Simulation summary

[MACE-MPA-0+D3(BJ) (machine-learned potential)] Na₂Ba₆BiAsO₁₂ (space group R-3): c44 = 37.41 GPa
[MACE-MPA-0 (machine-learned potential)] SnS (space group P-6m2): c44 = 18.91 GPa, isotropic Poisson ratio (VRH) = 0.362, polycrystalline longitudinal sound velocity = 3.682 km s⁻¹, shear sound speed (polycrystalline) = 1.712 km s⁻¹, ΘD (elastic) = 196.1 K; vs experimental value: SnS (Pnma): Poisson's ratio = 0.37 (ultrasonic pulse echo), longitudinal speed of sound = 3715 m/s (ultrasonic pulse echo), transverse speed of sound = 1701 m/s, or 1.701 km/s (ultrasonic pulse echo), Debye temperature = 198 K (from elastic constants, ultrasonic pulse echo)
[MACE-MPA-0 (machine-learned potential)] YAlN₂ (space group R-3m): c44 = 102.0 GPa
[PET-OMAD-S (machine-learned potential)] Re₃Bi₂S₃ (space group P-62m): c44 = 53.77 GPa
[SevenNet-l3i5 (machine-learned potential)] Co4NiSn10 (space group I4/mmm): c44 = 17.83 GPa, isotropic Poisson ratio (VRH) = 0.358, polycrystalline longitudinal sound velocity = 3.694 km s⁻¹, shear sound speed (polycrystalline) = 1.737 km s⁻¹, ΘD (elastic) = 212.6 K
[MACE-MPA-0 (machine-learned potential)] ordered TiGa₀.₅Al₀.₅ (space group P4/mmm): c44 = 112.3 GPa, isotropic Poisson ratio (VRH) = 0.262, polycrystalline longitudinal sound velocity = 6.622 km s⁻¹, shear sound speed (polycrystalline) = 3.763 km s⁻¹, ΘD (elastic) = 495.2 K
[DFT-r2SCAN] body-centered cubic Rb: c44 = 1.77 GPa, isotropic Poisson ratio (VRH) = 0.332; vs experimental value: C44 = 1.7 GPa (bcc, 298 K), Poisson's ratio = 0.292 (bcc)
[PET-MAD-S 1.6 (machine-learned potential)] Mo2Nb3N5 (space group R-3m): c44 = 126.2 GPa, isotropic Poisson ratio (VRH) = 0.422, polycrystalline longitudinal sound velocity = 6.089 km s⁻¹, shear sound speed (polycrystalline) = 2.238 km s⁻¹, ΘD (elastic) = 344.9 K
[PET-OMAD-S (machine-learned potential)] K2Ca2AsSb (space group P4mm): c44 = 6.70 GPa, isotropic Poisson ratio (VRH) = 0.286, polycrystalline longitudinal sound velocity = 3.458 km s⁻¹, shear sound speed (polycrystalline) = 1.893 km s⁻¹, ΘD (elastic) = 191.8 K
[MACE-MPA-0 (machine-learned potential)] Hf₄WC₅ (space group R-3m): c44 = 224.0 GPa, isotropic Poisson ratio (VRH) = 0.233, polycrystalline longitudinal sound velocity = 6.645 km s⁻¹, shear sound speed (polycrystalline) = 3.923 km s⁻¹, ΘD (elastic) = 564.4 K
[PET-OMat-S (machine-learned potential)] BaAg₃Ga₄ (space group P4/mmm): c44 = 11.99 GPa, isotropic Poisson ratio (VRH) = 0.369, polycrystalline longitudinal sound velocity = 3.208 km s⁻¹, shear sound speed (polycrystalline) = 1.462 km s⁻¹, ΘD (elastic) = 172.9 K
[DFT-PBE] Ni₄N (space group Pm-3m): c44 = 41.96 GPa, largest single-site spin moment (m_max) = 0.676 Bohr magnetons
[PET-OMat-S+D3(BJ) (machine-learned potential)] Bi₆TeSe₅ (space group P3m1): c44 = 25.80 GPa
[PET-OMat-S (machine-learned potential)] CoCu₄ (space group R-3m): c44 = 47.10 GPa, isotropic Poisson ratio (VRH) = 0.334, polycrystalline longitudinal sound velocity = 5.031 km s⁻¹, shear sound speed (polycrystalline) = 2.514 km s⁻¹, ΘD (elastic) = 371.0 K
[SevenNet-l3i5 (machine-learned potential)] CoCu (space group P-6m2): c44 = 53.65 GPa
[Stillinger-Weber (force field)] CdZn₅STe₅ (space group P3m1): c44 = 21.49 GPa